Simulation summary

r²SCAN gives CrCoB in Pnma a maximum on-site magnetic moment of 1.94 Bohr magnetons, a saturation magnetisation μ_0M_s of 0.00 T, an absolute DOS spin polarization at EF of 0.0 % and an energy advantage of parallel spin alignment over the best alternative arrangement of -141 meV per magnetic atom. r²SCAN gives orthorhombic manganese tungsten nitride MnWN2 in Pbcm, #57 a maximum on-site magnetic moment of 3.85 Bohr magnetons, a saturation magnetisation μ_0M_s of 0.00 T and an energy advantage of parallel spin alignment over the best alternative arrangement of -293 meV per magnetic atom.